Calculated properties

[GGA-PBE] GaP (0001) [R-3m], 19.3 Å slab: γ_surf = 1.44 J/m^2; vs observed: GaP (F-43m): surface energy = 2.6 J/m² (single crystal, (100) face, indentation bend fracture)
[PET-OMat-S+D3(BJ) (machine-learned potential)] ordered Hg0.5Zn0.5O (11-20) [P3m1], 8.3 Å slab: γ_surf = 0.57 J/m^2
[MACE-MPA-0 (machine-learned potential)] CuO (10-10) [P6_3mc], 10.8 Å slab: γ_surf = 0.49 J/m^2
[r²SCAN] MoTa5C6 (1 0 0) [C2/m], 14.1 Å slab (remark: doubtful: it includes the strain energy of another functional's geometry): γ_surf = 3.24 J/m^2
[MACE-MPA-0 (machine-learned potential)] Ag2Ni3Sn2 [C2/m], (001) surface, 5.0 Å film: γ_surf = 1.00 J/m^2
[RPBE] AlYO3 (11-20) [R-3c], 8.0 Å slab (remark: doubtful: it includes the strain energy of another functional's geometry): γ_surf = 1.14 J/m^2
[SevenNet-l3i5 (machine-learned potential)] AgKBr2 (10-10) [P-3m1], 11.0 Å slab: γ_surf = 0.08 J/m^2
[vdW-DF2] Al2Ni2CoTi (11-20) [P3m1], 4.1 Å slab (remark: doubtful: it includes the strain energy of another functional's geometry): γ_surf = 1.54 J/m^2
[PET-MAD-S 1.6 (machine-learned potential)] NbWO4 (0 1 0) [Cmmm], 14.1 Å slab: γ_surf = 1.39 J/m^2
[LDA] ZrO2 (1 0 0) [P4_2/nmc], 10.8 Å slab (remark: doubtful: it includes the strain energy of another functional's geometry): γ_surf = 1.43 J/m^2; vs observed: ZrO2 (tetragonal, P42/nmc): mean surface energy = 0.9 J/m² (powder, nanostructure, surface enthalpy, nanocrystalline, area from XRD crystallite size, oxide melt solution calorimetry)
[LDA] BiMn (11-20) [P6_3/mmc], 8.6 Å slab (remark: doubtful: it includes the strain energy of another functional's geometry): γ_surf = 1.01 J/m^2
[GGA-PBE] ordered PtGe0.5Si0.5 (1 0 0) [Pmn2_1], 3.6 Å slab (remark: doubtful: it includes the strain energy of another functional's geometry): γ_surf = 0.88 J/m^2
[PBE+D4] NaKTe (0 0 1) [Pnma], 4.7 Å slab (remark: doubtful: it includes the strain energy of another functional's geometry): γ_surf = 0.28 J/m^2
[AM05] NiMoSi (1 1 0) [F-43m], 9.9 Å slab (remark: doubtful: it includes the strain energy of another functional's geometry): γ_surf = 2.13 J/m^2
[r2SCAN+D3(BJ)] AlIn2P2As (11-20) [P3m1], 6.2 Å slab (remark: doubtful: it includes the strain energy of another functional's geometry): γ_surf = 0.92 J/m^2
[PBEsol+D3] ordered GaP0.5As0.5 (1 0 0) [P-4m2], 13.7 Å slab (remark: doubtful: it includes the strain energy of another functional's geometry): γ_surf = 0.98 J/m^2
[GGA-PBE] TlCsP2S6 (1 0 0) [Imm2], 10.6 Å slab (remark: doubtful: it includes the strain energy of another functional's geometry): γ_surf = 0.09 J/m^2
[r²SCAN] Zr2HfN3 (1 1 0) [I4/mmm], 6.8 Å slab (remark: doubtful: it includes the strain energy of another functional's geometry): γ_surf = 1.55 J/m^2
[LDA] delta-Ni3Nb (1 0 0), 6.4 Å slab (remark: doubtful: it includes the strain energy of another functional's geometry): γ_surf = 2.80 J/m^2
[revPBE] W4GaS8 [F-43m], (001) surface, 14.7 Å film (remark: doubtful: it includes the strain energy of another functional's geometry): γ_surf = 0.34 J/m^2
[GGA-PBEsol] tetragonal γ-AlLiO2 (0 0 1), 7.8 Å slab: γ_surf = 1.69 J/m^2
[PBE+D2] delta-Ni2Al3 (0001), 19.6 Å slab (remark: doubtful: it includes the strain energy of another functional's geometry): γ_surf = 2.09 J/m^2
[GGA-PBEsol] WNbSi4 (1 0 0) [C2/m], 12.0 Å slab: γ_surf = 2.38 J/m^2
[LDA] Pb2SeTe [R-3m], (11-20) surface, 6.6 Å film: γ_surf = 0.61 J/m^2